FeRbO$_{6}$Cl (space group P312) by TM (remark: doubtful) → mean electron mass 6.53 m_e